compound, symmetry, system, method, density [g/cm³], mean distance to the nearest neighbour [Å], shortest distance from Ag to its first shell of neighbours [Å], longest distance from Ag to its first shell of neighbours [Å], mean transverse strain [%], experimental value
CuAg, P4/mmm, -1.5% axial strain in the [001] direction, r²SCAN, 9.877, 2.705, 2.705, 2.792, 0.633, unstrained CuAg (amorphous): density = 9.75 g/cm³ (metallic glass)